{"compound": "indium at the Σ11 (332)[11̄0] symmetric tilt boundary of body-centered cubic Mo", "system": "one solute per 0.93 nm² of boundary area", "method": "RPBE", "remark": "only its sign in r2SCAN was checked against measurements", "Rice-Wang embrittlement energy per solute atom, signed negative for embrittlers and positive for cohesion enhancers, solute not redistributed after cleavage [eV]": -1.12}
{"compound": "In segregated at the Σ5 (210)[001] symmetric tilt grain boundary in fcc Cu", "system": "one solute per 0.86 nm² of boundary area", "method": "RPBE", "remark": "only its sign in r2SCAN was checked against measurements", "free-surface minus interface segregation energy per solute atom (Rice-Wang, negative = embrittling), with the most stable site on either fracture surface [eV]": -0.40}